Task: estimate the TASK on r2SCAN+rVV10 geometries result for the Pt(001)/P4mm-BaTiO3(001)/Pt(001) junction in short circuit (17 cation planes, BaO termination, platinum (fcc) strained to fit the film, abrupt single-domain model, lead replacing every outermost cation at the top interface, polarization pointing to the top) (remark: the same calculation in HSE06 missed its lab check).
Answer: n-type SBH (polarization away from the interface) 0.83 eV, φ_Bn at the interface where P points from the film into the electrode 0.81 eV, φ_Bp at the interface where P points from the electrode into the film 1.80 eV and hole SBH at the interface on the head side of the polarization vector 1.82 eV